## rhodium aluminide in Pm-3m, random distribution of Ru on the Rh sublattice, concentration 24% on the rhodium sublattice, 11.8 per 100 sites overall
r2SCAN on PBEsol geometries results
approximate relative contribution of rhodium to the PDOS at E_F: 68 %
approximate relative contribution of aluminum to the PDOS at E_F: 4 %
approximate relative contribution of ruthenium to the PDOS at E_F: 28 %

## reaction TiCp2* + H* → Ti(Cp)* + CpH* on N/Ti-terminated TiN(100)
harmonic transition-state theory on r2SCAN+rVV10//rev-vdW-DF2 results
remark: the same calculation in rev-vdW-DF2 missed its lab check on barriers; the saddle is only one stage's, and another may be higher; DFT didn't follow the whole path
log10(k_f/s⁻¹) at 200 °C, per site at unit coverages: 0.8
log10(k_f/s⁻¹) at 300 °C, per site at unit coverages: 2.9
log10(k_f/s⁻¹) at 400 °C, per site at unit coverages: 4.4
log10 of the reverse reaction rate per site in s⁻¹ at unit coverages and 300 °C: 8.5